DFT results

r2SCAN run on thallium(I) tricyanomethanide in No. 2 finished: r2SCAN electronic dielectric constant = 3.04
r2SCAN run on BiInBr6 in No. 148 finished: r2SCAN electronic dielectric constant = 5.21
r2SCAN run on KCu3S2 in No. 164 finished: r2SCAN electronic dielectric constant = 5.60
r2SCAN run on Na2Li2Cu2Se3 in No. 107 finished: r2SCAN electronic dielectric constant = 5.68
r2SCAN run on Ge3SeS2 in No. 36 finished: r2SCAN electronic dielectric constant = 9.10
r2SCAN run on ScSI in No. 59 finished: r2SCAN electronic dielectric constant = 5.83
r2SCAN run on Cs2CdH4 in No. 139 finished: r2SCAN electronic dielectric constant = 4.19
r2SCAN run on α-bismuth sesquioxide finished: r2SCAN electronic dielectric constant = 6.10